First-principles data

formula & symmetry & theory & result \\
\hline
AgMgPt2O6 & Cmmm & r2SCAN meta-GGA & ⟨μ$_{spin}$(Ag)⟩ including induced moments 1 μ_B \\
Cu$_2$RuO$_5$ & P4mm & r2SCAN meta-GGA & ⟨μ$_{spin}$(Cu)⟩ including induced moments 0.67 μ_B \\
BaMnF$_5$ & P2$_1$2$_1$2$_1$ & r²SCAN+U & ⟨μ$_{spin}$(Mn)⟩ including induced moments 4 μ_B \\
C$_4$H$_4$BrCuO$_4$PS & P2$_1$/c & r²SCAN+rVV10 & ⟨μ$_{spin}$(Cu)⟩ including induced moments 1 μ_B \\
Na$_2$MgMn$_2$O$_6$ & C2/m & r²SCAN+U & ⟨μ$_{spin}$(Mn)⟩ including induced moments 3 μ_B \\
MnRhSbO$_6$ & P$\bar{3}$1c & r2SCAN meta-GGA & ⟨μ$_{spin}$(Mn)⟩ including induced moments 2.99 μ_B \\
CoZnSn & Cmcm & r2SCAN meta-GGA & ⟨μ$_{spin}$(Co)⟩ including induced moments 0.72 μ_B \\
AgZrF$_6$ & P$\bar{1}$ & r2SCAN meta-GGA & ⟨μ$_{spin}$(Ag)⟩ including induced moments 1 μ_B \\